Simulation summary

Crystal, System, Functional, Remark, Result
"hydrogenated amorphous silicon, with 10% H (modelled as H12Si108)", "reaction Si-H + H2O → Si-OH + H2 of one molecule with one Si-H bond, at one 1.5 Å bond picked for a low transition state, with the attacked Si bonded to H at 1.50, Si at 2.30, Si at 2.32 and Si at 2.32 Å, and the leaving H to 1 Si, with the molecule beside it, before it reacts", r2SCAN+rVV10, a learned potential made the glass, net Bader charge of the silicon atom under attack 0.76 e; leaving H Bader charge -0.64 e; Bader charge on the O atom of the molecule -1.25 e; Bader charge of the transferred hydrogen 0.61 e
a-SiCN:H with 21 at.% H (modeled as Si46N32C26H28), "reaction Si-H + HF → Si-F + H2 of one molecule with one Si-H bond, at one 1.49 Å bond picked for a low transition state, with the attacked Si bonded to 1 H, 1 N and 2 C, and the leaving H to 1 Si, at the transition state", r2SCAN+rVV10, the glass is a bond-switching model; other bonds change too; the highest of 2 saddles; a higher saddle may lie on the way, net Bader charge of the silicon atom under attack 2.83 e; leaving H Bader charge -0.46 e; Bader charge on the F atom of the molecule -0.77 e; Bader charge of the transferred hydrogen 0.42 e
a-SiCN:H with 39 at.% H (modeled as Si36N22C28H54), "reaction Si-CH3 + CH3OH → Si-OCH3 + CH4 of one molecule with one Si-CH3 bond, at one 1.86 Å bond picked for a low product, with the attacked Si bonded to 1 H, 2 N and 1 C, and the leaving C to 3 H and 1 Si at angles of 105°, 107° and 120° to the bond, in the product", r2SCAN+rVV10, the glass is a bond-switching model, net Bader charge of the silicon atom under attack 3.02 e; Bader charge on the O atom of the molecule -1.41 e
low-k organosilicate glass (SiCOH) with a 1:1 CH3:Si ratio (Si22C22O33H66 supercell), "reaction Si-CH3 + H2O → Si-OH + CH4 of one molecule with one Si-CH3 bond, pre-reaction complex at one 1.84 Å Si–C bond chosen for a low-energy transition state, attacked Si bonded to 3 O and 1 C, leaving C bonded to 3 H and 1 Si at 111°, 111° and 112° to that bond", r2SCAN+rVV10, the glass is a bond-switching model, net Bader charge of the silicon atom under attack 3.14 e; leaving C Bader charge -0.76 e; Bader charge on the O atom of the molecule -1.25 e; Bader charge of the transferred hydrogen 0.61 e
Si2N2O with an amorphous structure, "reaction Si-N + H2 → Si-H + H-N of one molecule with one Si-N bond, initial state with the molecule next to one 1.77 Å bond chosen for a low-lying saddle point, target Si bound to 4 N, departing N bound to 3 Si at 120° and 132° from the bond", r2SCAN+rVV10, a learned potential made the glass, net Bader charge of the silicon atom under attack 3.06 e; leaving N Bader charge -2.30 e; net Bader charge on the reacting molecule's attacking H -0.02 e; Bader charge of the transferred hydrogen 0.00 e
organosilicate glass (SiCOH) with one methyl group to three Si (modelled as Si30C10O55H30), "reaction Si-O + NH3 → Si-NH2 + H-O of one molecule with one Si-O bond, at one 1.6 Å bond picked as typical, with the attacked Si bonded to 4 O, and the leaving O to 2 Si at an angle of 153° to the bond, with the molecule beside it, before it reacts", r2SCAN+rVV10, the glass is a bond-switching model, net Bader charge of the silicon atom under attack 3.26 e; leaving O Bader charge -1.64 e; Bader charge on the N atom of the molecule -1.40 e; Bader charge of the transferred hydrogen 0.47 e
hydrogenated amorphous silicon nitride (SiN:H) with 20% H (modelled as Si44N62H26), "reaction Si-N + CH3OH → Si-OCH3 + H-N of one molecule with one Si-N bond, at one 1.76 Å bond picked as typical, with the attacked Si bonded to 4 N, and the leaving N to 1 H and 2 Si at angles of 103° and 121° to the bond, with the molecule beside it, before it reacts", r2SCAN+rVV10, the glass is a bond-switching model; other bonds change too, net Bader charge of the silicon atom under attack 3.08 e; leaving N Bader charge -1.91 e; Bader charge on the O atom of the molecule -1.38 e; Bader charge of the transferred hydrogen 0.66 e
Si36F8O68 model of FSG (SiOF) containing 7 atom % F, "reaction Si-F + HF → Si-F + HF of one molecule with one Si-F bond, at one 1.58 Å bond picked for a low transition state, with the attacked Si bonded to F at 1.58, O at 1.60, O at 1.61 and O at 1.61 Å, and the leaving F to Si at 1.58 Å, the 2nd of 2 such, at the transition state", r2SCAN+rVV10, the glass is a bond-switching model, net Bader charge of the silicon atom under attack 3.27 e; leaving F Bader charge -0.80 e; Bader charge on the F atom of the molecule -0.80 e; Bader charge of the transferred hydrogen 0.73 e